When an iridium dopant on a silicon site (Ir(Si)) in alpha-quartz silicon dioxide (charge -1, spin 1, about C2 symmetry, nucleus: Ir with 4 O at 1.94 to 1.95 Å, part of the defect and with the most spin) is calculated with DD-PBE0 on HSE06 geometries (remark: transition-metal guests' couplings missed their lab check; the orbital term is left out, and may be large; the isotropic part lacks core polarization), the axial ¹⁹³Ir hyperfine coupling b (A∥ = a + 2b) is 7.52 MHz.

We ran PBEsol on HSE06 geometries on a calcium dopant on a hafnium site adjacent to a copper interstitial defect (Ca(Hf)–Cu(i)) in monoclinic hafnia (P21/c, no. 14) (charge +2, spin 1/2, about C1 symmetry, nucleus: O with 3 Hf at 2.02 to 2.11 Å, 4.91 Å from the atom with the most spin) and found that its isotropic ¹⁷O hyperfine coupling a is -2.79 MHz, its axial ¹⁷O hyperfine coupling b (A∥ = a + 2b) is -6.72 MHz, its quadrupole coupling eQVzz/h of ¹⁷O is 0.72 MHz and its net spin on the atom (in its Voronoi cell) is 0.042 electrons.